Simulation summary

Task: estimate the r2SCAN result for Ti-doped m-HfO2 (P21/c), 37.5 cat% Ti (cell and ions relaxed to zero stress, single Hf20Ti12O64 SQS cell) (remark: not checked against measurements).
Answer: average ion-clamped dielectric constant ε∞ 5.29

Task: estimate the r2SCAN+rVV10 result for m-phase ZrO2 (space group P21/c) with 12.5% Ce on the cation sublattice in a clustered, adjacent-site configuration (no external stress, supercell composition Zr28Ce4O64) (remark: not checked against measurements).
Answer: average ion-clamped dielectric constant ε∞ 5.12

Task: estimate the r2SCAN result for monoclinic (P21/c) Hf0.5Zr0.5O2 with Ti on 3.12% of the cation sites (stress-free, one quasi-random Zr16Hf15TiO64 cell) (remark: not checked against measurements).
Answer: average ion-clamped dielectric constant ε∞ 4.77

Q: What does LDA give for polar orthorhombic (Pca21) ZrO2 with 6.25% Ce on the cation sites, the dopants filling adjacent cation planes in turn, normal to the b axis (no external stress, supercell composition Zr30Ce2O64) (remark: not checked against measurements)?
A: The average ion-clamped dielectric constant ε∞ is 5.66.

Task: estimate the LDA result for tetragonal (P42/nmc) Hf0.5Zr0.5O2 with La on 3.12% of the cation sites, Sc on 3.12% of the cation sites and compensating vacancies on 1.56% of the O sites (stress-free, one quasi-random Hf15Zr15LaScO63 cell) (remark: not checked against measurements; the tetragonal cell is distorted, and is tetragonal only on average).
Answer: average ion-clamped dielectric constant ε∞ 5.32

Task: estimate the PBEsol result for Ba-doped monoclinic Hf0.5Zr0.5O2 (P21/c) with Ba on 3.12% of cation sites and charge-compensating vacancies on 1.56% of O sites (cell and ions relaxed to zero stress, single Zr16Hf15BaO63 SQS cell) (remark: not checked against measurements).
Answer: average ion-clamped dielectric constant ε∞ 5.12

Task: estimate the PBEsol result for tetragonal (P42/nmc) Hf0.5Zr0.5O2 with Se on 3.12% of the anion sites (cell and ions relaxed to zero stress, single Hf16Zr16O62Se2 SQS cell) (remark: not checked against measurements; the tetragonal cell is distorted, and is tetragonal only on average).
Answer: average ion-clamped dielectric constant ε∞ 5.58

Q: What does HSE06 give for tetragonal P42/nmc Hf0.5Zr0.5O2 with La and Nb substituting 12.5% and 12.5% of the cations, respectively (cell and ions relaxed to zero stress, single Hf12Zr12La4Nb4O64 SQS cell) (remark: not checked against measurements; the tetragonal cell is distorted, and is tetragonal only on average)?
A: The average ion-clamped dielectric constant ε∞ is 4.60.

Q: What does LDA give for yttrium- and germanium-doped Pca2_1 Hf0.5Zr0.5O2 with the two dopants on 12.5% and 6.25% of the cation sites respectively and 3.12% of the O sites vacant for charge compensation (cell and ions relaxed to zero stress, single Hf13Zr13Y4Ge2O62 SQS cell) (remark: not checked against measurements)?
A: The average ion-clamped dielectric constant ε∞ is 5.09.

Task: estimate the PBEsol result for t-ZrO2 (space group P42/nmc) co-doped with 6.25% La and 3.12% Si on cation sites plus 1.56% compensating V_O per O site (cell and ions relaxed to zero stress, single Zr29La2SiO63 SQS cell) (remark: not checked against measurements).
Answer: average ion-clamped dielectric constant ε∞ 5.45

Q: What does r2SCAN+rVV10 give for m-HfO2 (P21/c) with Ce on 12.5% of cation sites, layered dopant ordering in contiguous cation planes normal to the polar-phase c axis (no external stress, supercell composition Hf28Ce4O64) (remark: not checked against measurements)?
A: The average ion-clamped dielectric constant ε∞ is 4.85.

Q: What does r2SCAN+rVV10 give for polar orthorhombic (Pca21) Hf0.5Zr0.5O2 with Al on 3.12% of the cation sites and F on 1.56% of the anion sites (stress-free, one quasi-random Zr16Hf15AlO63F cell) (remark: not checked against measurements)?
A: The average ion-clamped dielectric constant ε∞ is 4.82.

Task: estimate the r2SCAN result for polar o-ZrO2 co-doped on the cation sublattice with Sc (6.25%) and Ta (6.25%) (cell and ions relaxed to zero stress, single Zr28Sc2Ta2O64 SQS cell) (remark: not checked against measurements).
Answer: average ion-clamped dielectric constant ε∞ 5.06

Q: What does r2SCAN give for scandium-doped tetragonal ZrO2 (space group P42/nmc) with Sc on 6.25% of its cation sites and compensating vacancies on 1.56% of its O sites (epitaxial constraint: polar phase (111), biaxial strain +3%, orientation of lowest energy for this phase, 1 SQS, Zr30Sc2O63) (remark: not checked against measurements; the tetragonal cell is distorted, and is tetragonal only on average)?
A: The average ion-clamped dielectric constant ε∞ is 4.92.

Task: estimate the r2SCAN+rVV10 result for chromium-doped tetragonal HfO2 (space group P42/nmc) with Cr on 18.8% of its cation sites and compensating vacancies on 4.69% of its O sites (cell and ions relaxed to zero stress, single Hf26Cr6O61 SQS cell) (remark: not checked against measurements; the tetragonal cell is distorted, and is tetragonal only on average).
Answer: average ion-clamped dielectric constant ε∞ 4.90

Task: estimate the LDA result for t-ZrO2 (space group P42/nmc) co-doped with 12.5% Gd and 6.25% Ge on cation sites plus 3.12% compensating V_O per O site (cell and ions relaxed to zero stress, single Zr26Gd4Ge2O62 SQS cell) (remark: not checked against measurements).
Answer: average ion-clamped dielectric constant ε∞ 5.33

Q: What does HSE06 give for monoclinic (P21/c) ZrO2 with N on 3.12% of the anion sites and F on 3.12% of the anion sites (no external stress, supercell composition Zr32O60N2F2) (remark: not checked against measurements)?
A: The average ion-clamped dielectric constant ε∞ is 4.55.

Q: What does r2SCAN give for gadolinium- and scandium-doped Pca2_1 HfO2 with the two dopants on 3.12% and 3.12% of the cation sites respectively and 1.56% of the O sites vacant for charge compensation (cell and ions relaxed to zero stress, single Hf30GdScO63 SQS cell) (remark: not checked against measurements)?
A: The average ion-clamped dielectric constant ε∞ is 4.66.

Task: estimate the r2SCAN+rVV10 result for t-ZrO2 (space group P42/nmc) co-doped with 6.25% La and 6.25% Ga on cation sites plus 3.12% compensating V_O per O site (cell and ions relaxed to zero stress, single Zr28La2Ga2O62 SQS cell) (remark: not checked against measurements; the tetragonal cell is distorted, and is tetragonal only on average).
Answer: average ion-clamped dielectric constant ε∞ 4.95

Task: estimate the LDA result for tetragonal P42/nmc ZrO2 with Ga and V substituting 6.25% and 6.25% of the cations, respectively (cell and ions relaxed to zero stress, single Zr28Ga2V2O64 SQS cell) (remark: not checked against measurements; the tetragonal cell is distorted, and is tetragonal only on average).
Answer: average ion-clamped dielectric constant ε∞ 5.57

Task: estimate the LDA result for Y-doped monoclinic Hf0.5Zr0.5O2 (P21/c) with Y on 18.8% of cation sites and charge-compensating vacancies on 4.69% of O sites (cell and ions relaxed to zero stress, single Hf13Zr13Y6O61 SQS cell) (remark: not checked against measurements).
Answer: average ion-clamped dielectric constant ε∞ 4.88

Q: What does PBEsol give for magnesium-doped tetragonal HfO2 (space group P42/nmc) with Mg on 6.25% of its cation sites and compensating vacancies on 3.12% of its O sites (epitaxial constraint: polar phase (111), biaxial strain 0%, orientation of lowest energy for this phase, 1 SQS, Hf30Mg2O62) (remark: not checked against measurements; the tetragonal cell is distorted, and is tetragonal only on average)?
A: The average ion-clamped dielectric constant ε∞ is 5.01.

Q: What does r2SCAN+rVV10 give for cadmium-doped tetragonal HfO2 (space group P42/nmc) with Cd on 3.12% of its cation sites and compensating vacancies on 1.56% of its O sites (cell and ions relaxed to zero stress, single Hf31CdO63 SQS cell) (remark: not checked against measurements; the cell is held, and may deform if free)?
A: The average ion-clamped dielectric constant ε∞ is 4.73.

Task: estimate the HSE06 result for aluminum-doped tetragonal ZrO2 (space group P42/nmc) with Al on 12.5% of its cation sites and compensating vacancies on 3.12% of its O sites (cell and ions relaxed to zero stress, single Zr28Al4O62 SQS cell) (remark: not checked against measurements; the tetragonal cell is distorted, and is tetragonal only on average).
Answer: average ion-clamped dielectric constant ε∞ 4.49

Task: estimate the LDA result for Ti-doped m-ZrO2 (P21/c), 18.8 cat% Ti (cell and ions relaxed to zero stress, single Zr26Ti6O64 SQS cell) (remark: not checked against measurements).
Answer: average ion-clamped dielectric constant ε∞ 5.66

Q: What does LDA give for tetragonal (P42/nmc) Hf0.5Zr0.5O2 with Zn on 3.12% of the cation sites and compensating vacancies on 1.56% of the O sites (clamped to the polar phase's (001) plane at +2% biaxial strain, in its own lowest orientation, one quasi-random Zr16Hf15ZnO63 cell) (remark: not checked against measurements; the tetragonal cell is distorted, and is tetragonal only on average)?
A: The average ion-clamped dielectric constant ε∞ is 5.25.

Q: What does PBEsol give for gadolinium-doped tetragonal Hf0.5Zr0.5O2 (space group P42/nmc) with Gd on 6.25% of its cation sites and compensating vacancies on 1.56% of its O sites (cell and ions relaxed to zero stress, single Hf15Zr15Gd2O63 SQS cell) (remark: not checked against measurements; the cell is held, and may deform if free)?
A: The average ion-clamped dielectric constant ε∞ is 5.31.

Task: estimate the r2SCAN result for erbium-doped tetragonal ZrO2 (space group P42/nmc) with Er on 6.25% of its cation sites and compensating vacancies on 1.56% of its O sites (epitaxial constraint: polar phase (001), biaxial strain -2%, orientation of lowest energy for this phase, 1 SQS, Zr30Er2O63) (remark: not checked against measurements).
Answer: average ion-clamped dielectric constant ε∞ 5.03

Task: estimate the r2SCAN+rVV10 result for Ce-doped m-ZrO2 (P21/c), 6.25 cat% Ce (cell and ions relaxed to zero stress, single Zr30Ce2O64 SQS cell) (remark: not checked against measurements).
Answer: average ion-clamped dielectric constant ε∞ 5.01

Task: estimate the LDA result for tetragonal P42/nmc ZrO2 with Gd and Nb substituting 3.12% and 3.12% of the cations, respectively (cell and ions relaxed to zero stress, single Zr30GdNbO64 SQS cell) (remark: not checked against measurements).
Answer: average ion-clamped dielectric constant ε∞ 5.61

Task: estimate the LDA result for tetragonal P42/nmc Hf0.5Zr0.5O2 with Y and Ta substituting 6.25% and 6.25% of the cations, respectively (cell and ions relaxed to zero stress, single Hf14Zr14Y2Ta2O64 SQS cell) (remark: not checked against measurements).
Answer: average ion-clamped dielectric constant ε∞ 5.39

Q: What does LDA give for Sb-doped polar orthorhombic ZrO2 (Pca2₁) with Sb on 6.25% of cation sites and charge-compensating vacancies on 1.56% of O sites (cell and ions relaxed to zero stress, single Zr30Sb2O63 SQS cell) (remark: not checked against measurements)?
A: The average ion-clamped dielectric constant ε∞ is 5.66.